{"compound": "anatase TiO2", "system": "uniaxially strained by -2.25% along [001], zero transverse strain", "method": "rev-vdW-DF2", "lowest zone-center optical phonon frequency (negative if imaginary) [cm^-1]": 134.0}
{"compound": "orthorhombic ScPb2NbO6", "space_group": "No. 38", "method": "SevenNet-l3i5 (machine-learned potential)", "lowest zone-center optical phonon frequency (negative if imaginary) [cm^-1]": 41.07}
{"compound": "AgCrTe2", "space_group": "R3m", "system": "+3% biaxial strain in the (0001) plane, other dimensions held", "method": "PBE", "lowest zone-center optical phonon frequency (negative if imaginary) [cm^-1]": 48.87}
{"compound": "hexagonal Ca2Sc2CAs2", "space_group": "No. 187", "system": "+2.4% uniaxial deformation along [0001]", "method": "PET-MAD-S 1.6 (machine-learned potential)", "lowest zone-center optical phonon frequency (negative if imaginary) [cm^-1]": 70.20}
{"compound": "ZrWSe5", "space_group": "I4mm", "method": "PET-OMat-S (machine-learned potential)", "lowest zone-center optical phonon frequency (negative if imaginary) [cm^-1]": -50.52}
{"compound": "orthorhombic GaAlPSb", "space_group": "No. 25", "system": "+2% (010) biaxial strain, out-of-plane dimension fixed", "method": "r²SCAN", "lowest zone-center optical phonon frequency (negative if imaginary) [cm^-1]": 86.40}
{"compound": "cubic HfNiSi", "space_group": "No. 216", "system": "-2.25% (001) biaxial strain, out-of-plane dimension fixed", "method": "PW91", "lowest zone-center optical phonon frequency (negative if imaginary) [cm^-1]": 256.5}
{"compound": "trigonal ordered CdS0.5Se0.5", "space_group": "No. 156", "method": "PBEsol", "lowest zone-center optical phonon frequency (negative if imaginary) [cm^-1]": 37.12}
{"compound": "tetragonal Mg2ZnSSe2", "space_group": "No. 119", "method": "PBE", "lowest zone-center optical phonon frequency (negative if imaginary) [cm^-1]": 68.98}
{"compound": "tetragonal MgSn5O6", "space_group": "No. 99", "method": "MACE-MPA-0+D3(BJ) (machine-learned potential)", "lowest zone-center optical phonon frequency (negative if imaginary) [cm^-1]": 28.22}
{"compound": "tetragonal GeBiSbTe4", "space_group": "No. 119", "method": "SevenNet-0 (machine-learned potential)", "lowest zone-center optical phonon frequency (negative if imaginary) [cm^-1]": -80.99}
{"compound": "tetragonal rutile SnO2", "system": "(110)-plane biaxial strain: +1.5%", "method": "rigid-ion Morse (force field)", "lowest zone-center optical phonon frequency (negative if imaginary) [cm^-1]": 168.0}